Computed values

optB86b-vdW predicts that Rh2Co4Ni (space group Imm2, orthorhombic) has a density of states within about 0.2 eV of the Fermi energy of 1.384 states/eV per atom, a spin polarization near EF of -31.93 % and a maximum spin magnetic moment on a single atom of 1.744 μ_B.

DFT (PBE) predicts that rutile IrO2 (external pressure of 4 GPa) has a density of states within about 0.2 eV of the Fermi energy of 0.470 states/eV per atom.

DFT (PBEsol) predicts that YCuAl (space group P-62m) has a density of states within about 0.2 eV of the Fermi energy of 0.540 states/eV per atom.

revPBE gives Ta (space group Im-3m, cubic) ([110]–[001] shear strain: +3.38%) a density of states within about 0.2 eV of the Fermi energy of 1.384 states/eV per atom, an average electron speed at the Fermi level of 5.694 10⁵ m/s, an elastic strain energy of 4.712 meV per atom and a shear stress of 2.568 GPa.